First-principles data

Sc(O$_2$)(PO$_4$) (No. 14); DFT-r2SCAN; ratio of bulk to shear moduli (K/G) 3.82; speed of sound (longitudinal) 6.21 km/s; transverse wave speed c$_T$ 2.74 km/s; v$_m$ 3.09 km/s; Debye temperature T$_D$ 358 K; theoretical minimum κ$_L$ 0.99 W m⁻¹ K⁻¹